DFT results

| compound | system | functional | remark | Ge-Ge bond length (min) [angstrom] | maximum Ge–Ge bond length [angstrom] | substrate–adsorbate bond distance d(Ge–Ru) [angstrom] |
|---|---|---|---|---|---|---|
| Ge(100)-p(2×2) (clean, buckled dimers) | surface Ge atom (bonded to 4 Ge, and to Ru of the adsorbate; 1.9 Å below the adsorbate-free surface's top heavy atom) beside intact adsorbed Ru(EtCp)2, surface coverage 0.78 nm⁻² | r2SCAN+rVV10 | partly dissociated, with a bond stretched by over 18% | 2.45 | 2.50 | 2.73 |